Compound & Case & Theory & Remark & q(EF = E_VBM), 4H-SiC [e] & Stable charge state for EF at the 4H-SiC conduction band minimum [e] \\
\hline
interstitial H near the interface of nitrided SiO2 on 4H-SiC(11-20) & 3.8 Å into the 4H-SiC from interface 2, bonded to 1 C + 1 Si at charge +1, bonded to 3 Si at charge -1 & r2SCAN & one site in one model; shallow levels aren't counted & 1 & -1 \\